Computed values

We ran BLYP on chalcopyrite silver gallium disulfide and found that its ω$_{max}$(Γ) with LO-TO splitting is 340 1/cm.

We ran DFT-PBE on cadmium silicon diphosphide (CdSiP$_2$) (I$\bar{4}$2d) and found that its ω$_{max}$(Γ) with LO-TO splitting is 482 1/cm.

When kyawthuite (bismuth antimonate) is calculated with r2SCAN, harmonic, the ω$_{max}$(Γ) with LO-TO splitting is 774 1/cm.

Experimentally, BAs (F-43m) has a zone-centre LO phonon of 714 cm⁻¹ (zinc blende, Raman scattering). When cubic BAs (F-43m) is calculated with PBE0, the ω$_{max}$(Γ) with LO-TO splitting is 724 1/cm and the ω$_{LO}$(Γ) is 724 1/cm.

We ran DFT (LDA) on EuPd$_2$Si$_2$ (I4/mmm) (remark: the same as without the splitting, since it is a metal in LDA) and found that its ω$_{max}$(Γ) with LO-TO splitting is 385 1/cm.

We ran r2SCANh on scheelite-type calcium molybdenum oxide (I4$_1$/a) and found that its ω$_{max}$(Γ) with LO-TO splitting is 937 1/cm.

As measured, CsI (Pm-3m) has a zone-centre LO phonon of 85 cm⁻¹ (CsCl type, infrared reflectivity oscillator fit). When CsCl-type caesium iodide (Pm$\bar{3}$m) is calculated with revPBE, the ω$_{max}$(Γ) with LO-TO splitting is 72.0 1/cm and the ω$_{LO}$(Γ) is 72.0 1/cm.

We ran BLYP on BiTeI (P3m1) (remark: it relaxed far from the starting structure) and found that its ω$_{max}$(Γ) with LO-TO splitting is 136 1/cm.

We ran DFT-PBEsol on calomel (mercury monochloride) and found that its ω$_{max}$(Γ) with LO-TO splitting is 280 1/cm.

When copper cobalt tin sulphide (Cu$_2$CoSnS$_4$) (I$\bar{4}$2m) is calculated with r2SCAN+D3 (remark: with PBEsol+U's ε∞), the ω$_{max}$(Γ) with LO-TO splitting is 354 1/cm.

When GaN (P63mc) is measured, the zone-centre LO phonon is 744 cm⁻¹ (wurtzite, single crystal, A1). We ran RPBE on gallium mononitride (GaN) and found that its ω$_{max}$(Γ) with LO-TO splitting is 682 1/cm.

When 211 MAX phase AlCNb$_2$ is calculated with vdW-DF3-opt2 (remark: the same as without the splitting, since it is a metal in vdW-DF3-opt2), the ω$_{max}$(Γ) with LO-TO splitting is 641 1/cm.